{"compound": "ZnGdPtGe2", "space_group": "I-4m2", "system": "on the lattice of MgGdPtGe2", "method": "DFT-HSE06", "computed E_g [eV]": 0.00}
{"compound": "TiSeTe", "space_group": "P-3m1", "method": "r²SCAN+D3(BJ)", "computed E_g [eV]": 0.00}
{"compound": "ordered Hg0.5Zn0.5Te", "space_group": "Pmc21", "method": "DFT-r2SCAN", "computed E_g [eV]": 0.51}
{"compound": "LaZrCo2", "space_group": "P4/mmm", "method": "HSE12s", "computed E_g [eV]": 0.00}
{"compound": "Ca2PI", "space_group": "R3m", "method": "TASK", "computed E_g [eV]": 2.78}
{"compound": "Rb2PdH6", "space_group": "Fm-3m", "system": "+1.6% [110] uniaxial strain", "method": "rSCAN", "computed E_g [eV]": 3.79}
{"compound": "CuPt3", "space_group": "P4/mmm", "method": "DFT-r2SCAN", "computed E_g [eV]": 0.00}
{"compound": "A-type Y2O3", "space_group": "P-3m1", "system": "+0.8% biaxial strain in the (0001) plane", "method": "GLLB-SC", "computed E_g [eV]": 7.48, "experiment": "unstrained Y2O3 (Ia-3): band gap 5.8 eV"}